DFT results

Task: estimate the DFT (PBEsol) result for antisite mixing between the sublattices of scandium monosilicide in Cmcm, #63 (degree of long-range order η = 0.75, 1 for perfect order, 0 for a random alloy) (remark: the lattice partly rebuilt itself on relaxing; a cell changed shape, which a film might not allow; not fully relaxed).
Answer: typical Sc–Sc NN distance 3.15 angstrom, typical d$_{NN}$(Sc→Si) 2.69 angstrom and typical Si–Si NN distance 2.41 angstrom